Computed values

When HBiSe2O6 [Cmc21] is calculated with HSE06+D3(BJ), the computed band-gap energy is 4.87 eV.

We ran MS-PBEl on CdSnAsSb [R3m] and found that its DOS near EF (about ±0.2 eV) is 0.062 states/eV per atom.

When Bi4SeS2Te3 [Pm] is calculated with rev-vdW-DF2, the mean interatomic distance between selenium and its 3 nearest neighbouring atoms is 2.982 Å and the mean interatomic distance between sulfur and its 3 nearest neighbouring atoms is 2.951 Å.

We ran r²SCAN on a (11-20)-oriented VCoSi surface [P63mc] (7.7 Å slab) and found that its DOS near EF (about ±0.2 eV) is 0.950 states/eV per atom.